{"compound": "alpha-Al2O3", "space_group": "R-3c", "system": "pair made of a Ge atom occupying an Al lattice site and a Zn atom occupying an Al lattice site, -1 charge state, S = 1/2, symmetry close to C3", "method": "PBEsol on HSE06 geometries", "remark": "this charge is never the stable one", "total spin population on the Al atoms [electrons]": 0.03, "total spin population on the Ge atoms [electrons]": 0.38, "total spin population on the O atoms [electrons]": 0.59, "total spin population on the Zn atoms [electrons]": 0.00}
{"compound": "TiAlN2", "space_group": "I41/amd", "system": "interstitial C, another low site, C takes a site of N and pushes that atom out, C next to 3 Al and 3 Ti, host N displaced off the lattice sites, 0.04 Å from the nearest ideal N site", "method": "RPBE on rescaled r2SCAN geometries", "remark": "not checked against measurements", "E − E_min, E_min being r2SCAN's most stable C site (1 N neighbours, host N off its ideal sites), without zero-point correction [eV]": 0.15}
{"compound": "reaction Al(CH3CH(CH2)CH3)3Cl* → Al(CH3CH(CH2)CH3)3* + Cl* on Al/Cu-terminated η2-CuAl(001) (axes b < c < a)", "method": "harmonic transition-state theory on RPBE//rev-vdW-DF2", "remark": "a pose with a barely broken bond is lower", "log₁₀(k_−1/s⁻¹), reverse step, per site with θ = 1 for each reacting adsorbate, T = 300 °C": 6.7}
{"compound": "amorphous indium gallium zinc oxide with an atomic ratio of In:Ga:Zn = 3:1:2", "system": "O atom (of a hydroxyl; neighbours Zn at 2.01 Å (which has 4 O), Ga at 2.04 Å (5 O), Zn at 2.23 Å (5 O); H at 0.987 Å; 0.99 Å from the defect) at interstitial H (charge +1; as a hydroxyl; nearest metals In at 2.5 Å, Zn at 2.5 Å, Zn at 2.5 Å, Ga at 2.7 Å and Ga at 3.0 Å)", "method": "r2SCAN with a full core hole", "remark": "such values missed their lab check; a learned potential made the glass", "defect-induced shift of the same atom's O K-edge onset [eV]": 1.61, "defect-induced shift of the same atom's O K-edge absorption centroid [eV]": 0.86}
{"compound": "amorphous In-Ga-O with In:Ga = 1:2", "system": "In atom (bonded to 6 O at 2.14 to 2.36 Å), non-defective cell, melt-quench realization 4", "method": "LAK on r2SCAN geometries", "remark": "such values missed their lab check, which had only other elements; a learned potential made the glass; the sign means little, as η is near 1", "C_Q (e²qQ/h) of ¹¹⁵In [MHz]": 96}
{"compound": "SiC", "space_group": "F-43m", "system": "interstitial Li at the C core of the 30° Shockley partial, Burgers vector 1/6⟨112⟩, line along ⟨110⟩, glide plane (111), core structure: glide set, with its core atoms paired along the line, one defect per 12.3 Å of line", "method": "r2SCAN meta-GGA", "remark": "this method missed its lab check in Si", "E_b to the dislocation (q = +1, E_b > 0 attractive) [eV]": 0.51}
{"compound": "monoclinic ZrO2", "space_group": "P2_1/c", "system": "pair made of a Cl atom occupying an O lattice site and an Y atom occupying a Zr lattice site, charge +1, spin 1/2, on the O site with 3 Zr at a mean 2.09 Å, about C1 symmetry, nucleus: O with 4 Zr at 2.17 to 2.28 Å, 2.82 Å from the atom with the most spin", "method": "PBEsol on HSE06 geometries", "remark": "this charge is never the stable one", "isotropic ¹⁷O hyperfine constant A_iso [MHz]": -3.10, "¹⁷O dipolar hyperfine coupling T (A∥ = a_iso + 2T) [MHz]": -5.07, "¹⁷O NQCC [MHz]": -0.93, "net spin within the atom's Voronoi cell [electrons]": 0.031}
{"compound": "rutile GeO2", "space_group": "P4_2/mnm", "system": "Bi atom occupying a Ge lattice site", "method": "G₀W₀@r2SCAN + r2SCAN relaxation energies", "remark": "spin-orbit coupling matters here, and is left out; the host's gap may be too narrow; not converged with the cell's size; not checked against measurements", "charge-state transition level (+/0) referenced to the VBM [eV]": 3.03, "charge-state transition level (0/−) referenced to the VBM [eV]": 3.28}
{"compound": "gaseous SiH3I", "system": "name: iodosilane", "method": "G0W0@ωB97X-D3(BJ)//ωB97X-D3(BJ)", "remark": "not checked against measurements", "binding energy of occupied level 5 counted down from the HOMO, degenerate levels counted once [eV]": 21.5}
{"compound": "AlN(0001), θ(F) = 0.75 ML with respect to top Al", "system": "etch step *AlF + HF(g) → *AlF-F + H (on 1 N) (HF splitting its H-F bond), at a site with one Al that starts bonded to F at 1.67, N at 1.91, N at 1.93 and N at 1.93 Å, 1.00 nm² cell", "method": "r2SCAN+rVV10", "remark": "the polar slab has an unscreened field", "length of the new aluminum–fluorine bond in the reaction product [Å]": 1.67}
{"compound": "Ti2AlC", "space_group": "P63/mmc", "system": "Zn migration by the vacancy mechanism, on Al's site, paired with a vacancy of Al", "method": "r2SCAN meta-GGA", "μ(Zn) at the transition state [μB]": 0, "transition-state relaxation volume [Å³]": 1.6, "nearest zinc-titanium distance at the transition state [Å]": 2.85, "nearest zinc-aluminum distance at the transition state [Å]": 2.99}
{"compound": "ferroelectric orthorhombic HfO2", "system": "pair made of an Al atom occupying a Hf lattice site and a missing O atom, charge 0, spin 1/2, on the O site with 4 Hf at a mean 2.18 Å, about C1 symmetry, nucleus: Hf with 7 O at 2.06 to 2.25 Å, 3.75 Å from the atom with the most spin", "method": "HSE06 hybrid DFT", "remark": "the electron may be partly the host's own", "net spin within the atom's Voronoi cell [electrons]": 0.005, "d-projected spin magnetization within the atom's PAW sphere [electrons]": 0.005}
{"compound": "rutile SnO2", "space_group": "P42/mnm", "system": "Ca on Sn's site, charge 0, spin 1, about C2v symmetry, nucleus: Sn with 6 O at 2.00 to 2.13 Å, 2.13 Å from the atom with the most spin, mean of 2 alike", "method": "r2SCAN on HSE06 geometries", "net spin within the atom's Voronoi cell [electrons]": -0.007}
{"compound": "anatase TiO2(001) hydroxylated to 4.7 terminal OH groups/nm²", "system": "N atom (in H3N2; bonded to 2 H and N, and to Ti of the surface; accepting an H bond from O) of the adsorbed product of the step OH* + N2H4 → NHNH2* + H2O, surface coverage 0.78 nm⁻²", "method": "PBEsol ΔSCF on r2SCAN+rVV10 geometries", "remark": "not checked against measurements; the real surface's full reconstruction is left out; the product may have lower forms", "N 1s core-electron binding energy shift (ΔCEBE) relative to N bound to 2 H and N in an isolated N2H4 molecule [eV]": 0.27}
{"compound": "loss of one O atom from adsorbed MoO2I2 to the Mo(321) surface, leaving MoOI2* and O*, at an oxygen precoverage of 10.8 atoms per nm²", "system": "simulation cell of 1.11 nm² in the surface plane", "method": "RPBE//rev-vdW-DF2", "remark": "the barrier may be far too high, as the path may not begin at the reactant's lowest pose; the saddle has no imaginary mode on a rigid slab; the layer rearranges into a higher form than its reference, and a lower one may exist", "transition-state energy relative to the gas-phase reactant [eV]": -0.40, "TS energy shift, covered minus clean surface, gas-referenced [eV]": 4.32}
{"compound": "otherwise H-covered diamond(001)-2×1", "system": "reaction SiH3* → SiH2* + H* (decomposition of an adsorbed fragment; the group's H moves to a surface C atom that is bonded to its site) at the two atoms of one dimer (C-SiH3 and bare C), 1.01 nm² cell", "method": "transition-state theory on ωB97M-V//r2SCAN+rVV10 with a CCSD(T) cluster correction", "remark": "r2SCAN+rVV10 missed its lab check on barriers", "log k (base 10, s⁻¹), 700 °C": 7.5, "log k (base 10, s⁻¹), 900 °C": 8.4, "log k (base 10, s⁻¹), 1100 °C": 9.1}
{"compound": "MoO2Cl2 on Si(111) terminated by one OH group per surface Si atom", "system": "intact molecule, surface coverage 0.87 nm^-2", "method": "r2SCAN+rVV10", "remark": "the gap nearly closes, so it's sensitive to the cell and method; an idealized termination; at best metastable, as a reacted form is lower in r2SCAN+rVV10", "ΔE_vac on adsorption [eV]": 0.61}
{"compound": "decomposition of surface-bound CF3CO to surface-bound CCF3 and oxygen adatom on Rh(100)", "method": "harmonic transition-state theory on r2SCAN+rVV10//rev-vdW-DF2", "remark": "the same calculation in rev-vdW-DF2 missed its lab check on barriers", "log10(k_f/s⁻¹) at 200 °C": 1.6, "log10(k_f/s⁻¹) at 300 °C": 3.6, "log10(k_f/s⁻¹) at 400 °C": 5.0, "log₁₀(k_−1/s⁻¹), reverse step, per site with θ = 1 for each reacting adsorbate, T = 300 °C": -0.3}
{"compound": "La_Hf–V_O pair at the 180° domain wall lying in the (110) plane of the polar o-phase (Pca2₁) of Hf0.5Zr0.5O2", "system": "tetragonal pattern flipped across the wall, polar layers lined up, alternating cation planes stacked along c, complex in the +1 charge state occupying (0, 0, 0) and (0.25, -0.25, -0.25) of the nonpolar parent structure, 3-coordinated oxygen site, one complex every 74 Å² of wall", "method": "PBEsol on r2SCAN+rVV10 geometries", "remark": "not checked against measurements; the defect changes its form as the wall passes; a layer can be half reversed, so the wall's places are only nominal; the wall slides freely from some places; the wall is held partway through a step, so it depends on the defects' spacing; uncorrected for its images' field, which can attract the wall", "defect–wall interaction energy, with attraction counted as positive [eV]": 0.627}
{"compound": "gas-phase abstraction reaction of Ti(CH3)Cl3 with CH3 to give Ti(CH2)Cl3 and CH4", "method": "ωB97X-D3(BJ)", "net atomic charge of Ti in the first product by Hirshfeld partitioning [e]": 0.43, "length of the newly formed C–H bond in the second product [Å]": 1.10, "Mayer bond order (MBO) of the newly formed C–H bond in the second product": 1.00, "C Hirshfeld charge (product 2) [e]": -0.17}
{"compound": "bare (111)-oriented iridium surface", "system": "surface Ir atom (bonded to 9 Ir, and to Ti of the adsorbate; 0.1 Å above the adsorbate-free surface's top heavy atom) beside the adsorbed product of the step TiCl4 → TiCl3* + Cl*, surface coverage 0.98 nm⁻²", "method": "RPBE ΔSCF on r2SCAN+rVV10 geometries", "remark": "its lab check passed, but had no case like this; the product may have lower forms", "Ir 4f7/2 binding energy (referenced to the Fermi level, calibrated to one measured line) [eV]": 60.55, "Ir 4f7/2 BE shift from the substrate signal [eV]": -0.26}
{"compound": "bare (110)-oriented tantalum surface", "system": "ordered monolayer of the carboxylic acid C7H6O2 (R-COOH → RCOO* + ½ H2, R = phenyl), 5.21 molecules/nm², 2 per cell", "method": "r2SCAN+rVV10 on rev-vdW-DF2 geometries", "remark": "not checked against measurements; a carboxylate has bent over, and binds through its carbon too", "ΔE_rxn per molecule (vs uncoated surface + gas, negative if favourable) [eV]": -3.55}
{"compound": "AlH(CH3) adsorbed on (111)-oriented, Al/Sc-terminated Al3Sc after prior adsorption of 8.6 CH3 per nm²", "system": "simulation cell of 1.16 nm² in the surface plane", "method": "optB88-vdW//rev-vdW-DF2", "remark": "the same calculation in rev-vdW-DF2 missed its lab check on clean surfaces; the layer rearranges into a higher form than its reference, and a lower one may exist", "ΔE_f vs. Al(s) and CH4(g) [eV]": 1.07}
{"compound": "amorphous SiO2 with 4.1 OH per nm²", "system": "loss peak (mostly the rock of CH3 bonded to N) in the infrared difference spectrum (after less before, reacting groups only, field normal to the surface, 20 cm-1 line width) of the step (O)2Hf(NEtMe)2* + H2O → (O)2Hf(NEtMe)(OH)* + HNEtMe (earlier: Hf(NEtMe)4 binds at O-H and loses NEtMe as HNEtMe, then the grafted group loses NEtMe as HNEtMe to another O-H), 1.5 nm² cell", "method": "r2SCAN+rVV10", "remark": "not checked against measurements; one small patch, and a learned potential made the glass; the product may have lower forms", "per-cell reduction in infrared intensity I_IR, from peak height as a single-line equivalent [km/mol]": 31}